DFT results

Crystal & Space group & System & Theory & Vacuum work function [eV] \\
\hline
CoPt3Bi8 & P2/m & (10-4) surface, no spin & r2SCAN+rVV10 & 4.4 \\
CuHf$_2$Si$_2$ (100) & P4/mbm & - & r²SCAN & 4.1 \\
Chevrel-phase Mo$_3$Te$_4$ (01$\bar{1}$2) & - & - & r²SCAN & 5.2 \\
In$_2$IrRh (331) & Fm$\bar{3}$m & - & r²SCAN & 4.7 \\